First-principles data

When CoIr2 (P-3m1) is calculated with GGA-PBEsol, the net moment is 0.5 μB per atom.

In the lab, unstrained TiCo2Al (L2_1 Heusler, Fm-3m) shows a saturation moment per atom of 0.185 μB. When TiCo2Al (P4/mmm) (-3% uniaxial strain along [001]) is calculated with RPBE, the net moment is 0.2 μB per atom.

When BeCo2O3 (Imm2) (-1% biaxial strain in the (001) plane) is calculated with AM05, the net moment is 0.0 μB per atom.

We ran GGA-PBEsol on O3-NaNiO2 (R-3m) and found that its net moment is 0.2 μB per atom.

We ran r²SCAN on Rb3FeSn2O7 (C2/c) and found that its net moment is 0.4 μB per atom.

When AgCrO2 (C2/m) (-1.5% biaxial strain in the (010) plane) is calculated with DFT-LDA, the net moment is 0.0 μB per atom.

When calcite-type NiCO3 (+2% uniaxial strain along [11-20], other dimensions held) is calculated with GGA-PBEsol, the net moment is 0.0 μB per atom.

We ran GGA-PBEsol on ordered MnS0.5Se0.5 (P3m1) (+1.6% biaxial strain in the (10-10) plane, other dimensions held) (remark: not the ground state) and found that its net moment is 2.5 μB per atom.

We ran PBE+U on TiCr2O6 (P4_2/mnm) and found that its net moment is 0.4 μB per atom.

When AlCo (P-6m2) (on the lattice of TiCo) is calculated with LDA (VWN), the net moment is 0.3 μB per atom.

We ran GGA-PBEsol on CoCu2 (Fm-3m) and found that its net moment is 0.6 μB per atom.

We ran GGA-PBE on CeOTe (P3m1) (-1.6% biaxial strain in the (11-20) plane) and found that its net moment is 0.0 μB per atom.

When Mn5Ga2C3 (R3m) is calculated with GGA-PBE, the net moment is 0.0 μB per atom.

We ran LDA (VWN) on HfVGe2 (R-3m) (on the lattice of HfTiGe2) and found that its net moment is 0.2 μB per atom.

We ran r²SCAN on HfRuCoNi (F-43m) (on the lattice of TiRuCoNi) and found that its net moment is 0.7 μB per atom.

When VSn2S2Se4 (Cm) (+0.75% biaxial strain in the (001) plane) is calculated with PBE+D3(BJ), the net moment is 0.1 μB per atom.

When Ru2IrCo (P3m1) (+2% biaxial strain in the (0001) plane, other dimensions held) is calculated with GGA-PBE, the net moment is 0.4 μB per atom.

When VW2MoS8 (P3m1) (at 0.5 GPa) is calculated with GGA-PBE, the net moment is 0.1 μB per atom.

We ran r2SCAN+rVV10 on corundum-type Cr2O3 (+2% biaxial strain in the (10-10) plane) and found that its net moment is 0.0 μB per atom.

Experiment gives unstrained EuO (rock salt, Fm-3m) a saturation moment per atom of 3.5 μB (low-temperature limit). When EuO (Fm-3m) (-1% uniaxial strain along [111]) is calculated with DFT-LDA, the net moment is 3.4 μB per atom.

We ran GGA-PBEsol on a 2D slab of CrCl3 (-1.5% biaxial strain in its plane) and found that its net moment is 0.8 μB per atom.

When TiCoAl2 (Fm-3m) (on the lattice of FeCoAl2) is calculated with r²SCAN, the net moment is 0.4 μB per atom.

We ran revPBE on CsTiICl2 (P4/mmm) and found that its net moment is 0.4 μB per atom.

When Ba2MnMoO6 (Fm-3m) (+4.5% biaxial strain in the (001) plane) is calculated with GGA-PBEsol, the net moment is 0.4 μB per atom.